First-principles data

compound & symmetry & functional & remark & result \\
\hline
Al1 Ba2 Nb1 O6 & Fm$\bar{3}$m & DFT-r2SCAN & - & volume 12.7 Å³ per atom \\
Cu6 Pd1 Zn1 & P4/mmm & MACE-MPA-0 (machine-learned potential) & without LO-TO splitting & highest zone-center phonon 227 cm⁻¹ \\